First-principles data

crystal	case	functional	remark	electron-impact ionization rate constant (Maxwellian EEDF, Te = 2 eV) [m³/s]	electron-impact ionization rate constant (Maxwellian EEDF, Te = 3 eV) [m³/s]	electron-impact ionization rate constant (Maxwellian EEDF, Te = 5 eV) [m³/s]	electron-impact ionization rate constant (Maxwellian EEDF, Te = 10 eV) [m³/s]
gaseous GaMe3(NHMe2)	name: (dimethylamine)trimethylgallium	binary-encounter-Bethe (BEB) theory on Hartree-Fock orbitals with an ωB97M-V threshold	not checked against measurements	6.3e-16	4.5e-15	2.7e-14	1.4e-13
gaseous Mo(MeCp)(CO)2	name: dicarbonyl(methylcyclopentadienyl)molybdenum	binary-encounter-Bethe (BEB) theory on Hartree-Fock orbitals with an ωB97M-V threshold	not checked against measurements; its ionization threshold is unsure; Hartree-Fock's electronic state may differ from DFT's	1.2e-15	7e-15	3.6e-14	1.7e-13
gaseous SiF2Cl2	name: dichlorodifluorosilane	binary-encounter-Bethe (BEB) theory on Hartree-Fock orbitals with an ωB97M-V threshold	not checked against measurements	6.1e-17	7.9e-16	7.4e-15	5e-14
gaseous TeCl	name: tellurium monochloride	binary-encounter-Bethe (BEB) theory on Hartree-Fock orbitals with an ωB97M-V threshold	not checked against measurements	4.6e-16	3.1e-15	1.7e-14	7.2e-14
gaseous Ga(dmae)	name: (2-dimethylaminoethoxo)gallium	binary-encounter-Bethe (BEB) theory on Hartree-Fock orbitals with an ωB97M-V threshold	not checked against measurements	6.5e-16	4.1e-15	2.3e-14	1.1e-13
gaseous AsCl2(NHMe)	name: dichloro(methylamino)arsine	binary-encounter-Bethe (BEB) theory on Hartree-Fock orbitals with an ωB97M-V threshold	not checked against measurements	3.2e-16	2.8e-15	1.9e-14	1e-13
gaseous HfCl4(SMe2)	name: tetrachloro(dimethyl sulfide)hafnium	binary-encounter-Bethe (BEB) theory on Hartree-Fock orbitals with an ωB97M-V threshold	not checked against measurements; Hartree-Fock's electronic state may differ from DFT's	3.7e-16	3.8e-15	2.9e-14	1.6e-13
gaseous AuCl(PMe3)	name: chloro(trimethylphosphine)gold	binary-encounter-Bethe (BEB) theory on Hartree-Fock orbitals with an ωB97M-V threshold	not checked against measurements; Hartree-Fock's electronic state may differ from DFT's	6.9e-16	5e-15	3e-14	1.5e-13
gaseous SnS	name: tin monosulfide	binary-encounter-Bethe (BEB) theory on Hartree-Fock orbitals with an ωB97M-V threshold	not checked against measurements	7.7e-16	4.9e-15	2.4e-14	9.2e-14
gaseous AlH2(vinyl)	name: dihydrido(vinyl)aluminium	binary-encounter-Bethe (BEB) theory on Hartree-Fock orbitals with an ωB97M-V threshold	not checked against measurements	2.3e-16	2e-15	1.3e-14	6.6e-14
gaseous AlMe(acac)	name: (acetylacetonato)(methyl)aluminium	binary-encounter-Bethe (BEB) theory on Hartree-Fock orbitals with an ωB97M-V threshold	not checked against measurements	1.7e-15	7.5e-15	3.3e-14	1.4e-13
gaseous WF6	name: tungsten hexafluoride	binary-encounter-Bethe (BEB) theory on Hartree-Fock orbitals with an ωB97M-V threshold	not checked against measurements; Hartree-Fock's electronic state may differ from DFT's	7.6e-18	1.7e-16	2.7e-15	2.7e-14
gaseous Hf(NMe2)3(NEtMe)	name: tris(dimethylamido)(ethylmethylamido)hafnium	binary-encounter-Bethe (BEB) theory on Hartree-Fock orbitals with an ωB97M-V threshold	not checked against measurements; Hartree-Fock's electronic state may differ from DFT's	1.6e-15	9.7e-15	5.4e-14	2.6e-13
gaseous HfCp2F	name: bis(cyclopentadienyl)fluorohafnium	binary-encounter-Bethe (BEB) theory on Hartree-Fock orbitals with an ωB97M-V threshold	not checked against measurements; Hartree-Fock's electronic state may differ from DFT's	2e-15	9.6e-15	4.5e-14	2e-13
gaseous AlH2(CF3)	name: dihydrido(trifluoromethyl)aluminium	binary-encounter-Bethe (BEB) theory on Hartree-Fock orbitals with an ωB97M-V threshold	not checked against measurements	1.1e-16	1e-15	7.6e-15	4.5e-14
gaseous Hf(SH)2	name: bis(sulfanyl)hafnium	binary-encounter-Bethe (BEB) theory on Hartree-Fock orbitals with an ωB97M-V threshold	not checked against measurements; Hartree-Fock's electronic state may differ from DFT's	1e-15	6.1e-15	3e-14	1.2e-13
gaseous Nb(NtBu)H3	name: (tert-butylimido)trihydridoniobium	binary-encounter-Bethe (BEB) theory on Hartree-Fock orbitals with an ωB97M-V threshold	not checked against measurements; Hartree-Fock's electronic state may differ from DFT's	4.2e-16	3.6e-15	2.4e-14	1.3e-13
gaseous SbH3	name: antimony trihydride	binary-encounter-Bethe (BEB) theory on Hartree-Fock orbitals with an ωB97M-V threshold	not checked against measurements	2.7e-16	2e-15	1.2e-14	5.3e-14
gaseous Ta(NEt)H3	name: (ethylimido)trihydridotantalum	binary-encounter-Bethe (BEB) theory on Hartree-Fock orbitals with an ωB97M-V threshold	not checked against measurements; Hartree-Fock's electronic state may differ from DFT's	3.7e-16	3e-15	1.9e-14	9.8e-14
gaseous Ti(MeCp)Br3	name: tribromo(methylcyclopentadienyl)titanium	binary-encounter-Bethe (BEB) theory on Hartree-Fock orbitals with an ωB97M-V threshold	not checked against measurements; Hartree-Fock's electronic state may differ from DFT's	8.3e-16	6.5e-15	4.1e-14	2e-13
gaseous Ru(C6H6)(cod)	name: (benzene)(1,5-cyclooctadiene)ruthenium	binary-encounter-Bethe (BEB) theory on Hartree-Fock orbitals with an ωB97M-V threshold	not checked against measurements; Hartree-Fock's electronic state may differ from DFT's	2e-15	1.2e-14	6.2e-14	2.9e-13
gaseous PH2(OH)	name: hydroxyphosphine	binary-encounter-Bethe (BEB) theory on Hartree-Fock orbitals with an ωB97M-V threshold	not checked against measurements	1.6e-16	1.3e-15	7.9e-15	4e-14
gaseous HCOOH	name: formic acid	binary-encounter-Bethe (BEB) theory on Hartree-Fock orbitals with an ωB97M-V threshold	not checked against measurements	4.1e-17	4.4e-16	3.7e-15	2.4e-14
gaseous SnCl3(NiPr2)	name: trichloro(diisopropylamido)tin	binary-encounter-Bethe (BEB) theory on Hartree-Fock orbitals with an ωB97M-V threshold	not checked against measurements	5e-16	4.4e-15	3.2e-14	1.9e-13